orthorhombic SnGeSe₂ (space group Pmc2₁, No. 26) by HSE06 -> calculated least direct gap 1.42 eV